DFT results

PBEsol+DMFT run on TaCrAlC (P63mc) finished: largest lasting moment of a d shell in the paramagnet = 0.369 μB, largest instantaneous moment of a d shell = 1.974 μB, mass enhancement of the quasiparticles = 1.239
MS-B86bl run on HfPtS4 (C2/m), sheet, 1 layer finished: ionization energy = 6.18 eV
HISS run on KCO₂H(1 0 0) (Cmcm, orthorhombic), 11.7 Å thin film finished: electron affinity = 1.73 eV
DFT (r2SCAN) run on Sr₄Ca₂SSe₃Te₂ (C2/m, monoclinic) finished: volume = 31.3 Å³/atom
DFT (r2SCAN) run on Ga₆PAs₂Sb₃ (Cm, monoclinic), neutral P-on-Ga antisite defect (PGa) (next to 2 As and 2 Sb), calculated in a cell of 36 atoms finished: mean outward shift of the defect site's first shell of neighbours = 0.047 Å, largest shift of a host atom = 0.194 Å
DFT (PBEsol) run on PbTi2SnO6 (Amm2) finished: shear modulus (Hill average) = 39.74 GPa, Young's modulus (Hill average) = 100.4 GPa, Poisson's ratio (Hill average) = 0.264, longitudinal speed of sound in a polycrystal = 4.328 km/s, transverse speed of sound in a polycrystal = 2.452 km/s, elastic Debye temperature = 345.2 K
vdW-DF-cx run on LaAg2Zn (R-3m), neutral Zn-on-La antisite, 32-atom cell finished: density of states within about 0.4 eV of the Fermi level = 0.590 states/eV per atom
rVV10 run on PdNb₂S₆ (C2/m, monoclinic), Te-on-S substitution (TeS) (site 2 of 3), 1/18 substitution finished: density of states within about 0.4 eV of the Fermi level = 0.196 states/eV per atom
PBEsol+SOC run on Nd₂Cu₂Cd(1 1 0) (Cmmm, orthorhombic), 4.0 Å thin film finished: calculated band gap = 0.00 eV
r²SCAN+SOC run on PtPd₃Ag₂(0 0 1) (P2₁/m, monoclinic), 8.4 Å thin film (remark: doubtful: it includes the strain energy of another functional's geometry) finished: surface energy = 1.46 J/m2
HISS+SOC run on tungsten ditelluride, S-on-Te substitution (STe) in a sheet, 1/24 substitution finished: calculated widest gap near the Fermi level = 1.159 eV, calculated gap between filled and empty levels = 1.159 eV
DFT (r2SCAN) run on Ta₂Pd₄Au₃(0 0 1) (C2/m, monoclinic), 16.3 Å thin film finished: mean distance to the nearest neighbour = 2.751 Å, distance between the film's outermost nuclei = 15.33 Å, shortest distance between two atoms = 2.700 Å
DFT (r2SCAN) run on Co₂HfCSi (Cmcm, orthorhombic), neutral C vacancy defect (VC), calculated in a cell of 30 atoms finished: density of states within about 0.4 eV of the Fermi level = 0.643 states/eV per atom
hybrid DFT (HSE06) run on La₂PdCu₃Sn₄ (C222, orthorhombic), Al-on-Sn substitution (AlSn) (site 2 of 3), 1/12 substitution finished: density of states within about 0.4 eV of the Fermi level = 0.358 states/eV per atom
hybrid DFT (HSE06) run on Ti2Ta2Ru3Cu (R3m) finished: calculated band gap = 0.00 eV
DFT (PBEsol) run on Y2GaSnGe (P21/m) finished: lattice constant a = 4.161 Å, lattice constant b = 8.567 Å, lattice constant c = 6.334 Å
DFT (r2SCAN) run on orthorhombic CaGe₂O₅, Zn-on-Ge substitution (ZnGe) (6-fold site), 1/8 substitution finished: substitution energy = 4.28 eV
DFT (r2SCAN) run on La₃GeN (P4/mbm, tetragonal) finished: density of states within about 0.2 eV of the Fermi level = 0.797 states/eV per atom
Stillinger-Weber (force field) run on Hg₃STe₂(1 0 0) (Imm2, orthorhombic), 11.2 Å thin film finished: surface energy = 0.47 J/m2
r²SCAN+D3(BJ)+SOC run on In₂GaNSb₂(11-20) (P3m1, trigonal), 4.1 Å thin film finished: ionization energy = 5.22 eV
DFT (PBEsol) run on MgCdZnSe₃(10-10) (P6₃mc, hexagonal), 3.6 Å thin film finished: electron affinity = 3.54 eV
DFT (r2SCAN) run on Au₃In₄Sn₂ (P3m1, trigonal), Sb-on-Sn substitution (SbSn) (site 1 of 2), 1/8 substitution (remark: doubtful) finished: substitution energy = 0.32 eV
r²SCAN+rVV10 run on FeNiTe (P-3m1), sheet, 2 layers (remark: doubtful) finished: work function = 4.23 eV
EAM (force field) run on TaCo₆Al₅ (Cmmm, orthorhombic) finished: lowest optical phonon at the zone centre (negative if imaginary) = -48.73 cm⁻¹